First-principles data

PBEsol predicts that wurtzite Al0.75Sc0.25N with Ca on 4.17% of the cation sites and Si on 4.17% of the cation sites (stress-free, one quasi-random Al32Sc12Si2Ca2N48 cell, single domain) (remark: not checked against measurements) has an e33 of 2.30 C/m2, an e31 of -0.71 C/m2, an e15 of -0.32 C/m2 and a piezoelectric stress constant e31,f of a clamped thin film of -2.00 C/m2.
r2SCAN+rVV10 gives bis(ethylcyclopentadienyl)ruthenium adsorbed on a full inhibitor layer of 3-hexyne (bound by hexyne → C6H9* + ½ H2; 3.2 per nm²), less one molecule per cell, on bare Ru(0001) (1.57 nm² cell) (remark: not checked against measurements) a molecular adsorption energy, E(surface + molecule) − E(surface) − E(molecule) of -0.76 eV.